First-principles data

According to r²SCAN, Mn substituting for Ru at the Σ9 (221)[1-10] symmetric tilt grain boundary in CsCl-type RuAl (3.75 solute atoms per nm²) has a shortest Mn-Al contact of 2.61 Å, a shortest Mn-Ru contact of 2.78 Å, a Bader charge on the manganese solute of 0.27 e, an additional expansion perpendicular to the boundary plane vs. the clean boundary of 0.04 Å and a Mn solute magnetic moment of 3.51 μB.